SrY2H8 (strontium yttrium hydride) [#123]; DFT (PBEsol); volume per atom 14.3 A^3/atom
C1 Mo1 N1 Ti3 [#38]; RPA@r²SCAN (remark: doubtful: it includes the strain energy of another functional's geometry); E_form -0.86 eV atom⁻¹
Ta-W-Cu compound TaW3Cu2 [#65]; optPBE-vdW; theoretical energy gap 0.00 eV
Mn-Fe-Ni compound MnFe2Ni [#123]; DFT (PBEsol) (remark: doubtful; without LO-TO splitting); highest optical phonon frequency at Γ 283 cm^-1
Co2 Ga2 Ir1 Mn2 Pd1 [#115], -1.2% isotropic strain within the (001) plane; r2SCAN meta-GGA; volume per atom 13.0 A^3/atom
As1 Cs1 S3 [#71]; HSE06 hybrid DFT (remark: doubtful); me* 1.77 m_e
orthorhombic Ba2In2O5, (001) in-plane biaxial strain of +1%, no out-of-plane cell relaxation; r2SCAN meta-GGA; ΔE vs. the undeformed cell 2.162 meV atom⁻¹; average in-plane normal stress (+ tensile, − compressive) 2.355 GPa
Sr3Ru2O7 [I4/mmm], -2% biaxial strain in the (110) plane; r²SCAN+D3(BJ); theoretical energy gap 0.00 eV
ordered Sr0.8Ca0.2S [#139]; DFT (PBEsol); bulk modulus 54 GPa
SnTe2 (tin telluride) [#186]; rev-vdW-DF2; volume per atom 31.4 A^3/atom
NbC [P63/mmc]; HSE06 hybrid DFT; polycrystalline shear wave velocity 4.474 km s⁻¹; Debye temperature ΘD from the average sound velocity 668.1 K [measured: NbC (Fm-3m): Debye temperature 761 K (calorimetric, per gram-atom basis, average or preferred value, low-temperature heat capacity)]
W-Rh compound W5Rh [#123]; SevenNet-0 (machine-learned potential); E_form -0.09 eV atom⁻¹